Computed values

Calculations on CoNi7 (space group Fm-3m) with GGA-PBEsol yield a ρ_calc of 9.404 g cm⁻³, a mean nearest-neighbour distance of 2.448 Å, a unit-cell parameter a of 6.923 Å, an average distance between Ni and its 12 nearest neighbours of 2.448 Å and an average distance between Co and its 12 nearest neighbours of 2.448 Å. Calculations on ordered Zn0.5Hg1.5V2O7 (space group C2) with r2SCAN meta-GGA yield a ρ_calc of 5.871 g cm⁻³, a mean nearest-neighbour distance of 1.794 Å, a unit-cell parameter a of 10.64 Å, a b-axis lattice constant of 8.997 Å, a c-axis lattice parameter of 7.193 Å and an angle β between the conventional lattice vectors a and c of 115.9 °.